Calculated properties

Compound & Functional & Result \\
\hline
Fm-3m CaSe(100) on I4/mcm SrS2(001) & r2SCAN+rVV10 with HSE06 band edges & VBO (CaSe − SrS$_2$) 1.14 eV; CBO (CaSe − SrS$_2$) 1.61 eV \\
hexagonal GaN(0001)B on a BP(111)A substrate, fit 2 & r2SCAN+rVV10 with HSE06 band edges & VBO (GaN − BP) -2.11 eV; CBO (GaN − BP) -0.860 eV \\
NaHF$_2$(01$\bar{1}$2) on a ZnGa$_2$O$_4$(110) substrate & r2SCAN+rVV10 with HSE06 band edges & VBO (NaHF$_2$ − ZnGa$_2$O$_4$) -2.51 eV; CBO (NaHF$_2$ − ZnGa$_2$O$_4$) 2.48 eV \\
SrF$_2$(110) on a tetragonal BaTiO$_3$(100) substrate, fit 2 & r2SCAN+rVV10 with HSE06 band edges & VBO (SrF$_2$ − BaTiO$_3$) -2.39 eV; CBO (SrF$_2$ − BaTiO$_3$) 3.39 eV \\